First-principles data

monoclinic P21/c HfO$_2$, fully relaxed cell
functional: HSE06 on r2SCAN+rVV10 geometries
remark: not checked against measurements
highest occupied energy level vs. that of the polar Pca2_1 polymorph, aligned on the anions: 0.05 eV
conduction-band offset relative to the polar Pca21 phase (anion-aligned): -0.39 eV

surface reaction SiH$_4$(ads) + F(ads) → SiH$_3$(ads) + HF(ads) on W(110)
functional: optB88-vdW//rev-vdW-DF2
remark: the same calculation in rev-vdW-DF2 missed its lab check; probably too high; only an estimate, as no saddle converged
E$_a$ relative to separately adsorbed reactants: 1.33 eV

H-terminated InN(0001) apart from the reaction site, reaction In(CH3)3(g) + NH2* → NH(In(CH3)2)* + CH4(g) (exchange with a surface group; the two bonds swap partners) at a surface In atom, three-quarters of the surface atoms H-terminated, an adjacent In among them, A = 1.30 nm² per cell
functional: HSE06-D3(BJ)//r2SCAN+rVV10
remark: not checked against measurements; a lower path may exist; the surface rearranged as it relaxed
activation energy from the adsorbed state: 1.23 eV
apparent activation energy (TS relative to the separated reactants): 0.50 eV
reverse reaction barrier relative to the adsorbed product state: 2.17 eV
overall reaction barrier, maximum energy rise from any state to a subsequent state, including product desorption: 1.23 eV

Mo(110), with half a layer of O in threefold hollows (2×1), O atom (in OH; bonded to H, and to 3 Mo of the surface) of the adsorbed product of the step H2O → OH* + H* (H2O dissociates at a bond to H), coverage 0.89 per nm²
functional: RPBE ΔSCF on r2SCAN+rVV10 geometries
remark: the product may have lower forms
O 1s BE (vs. E$_F$, one-point calibration to experiment): 532.09 eV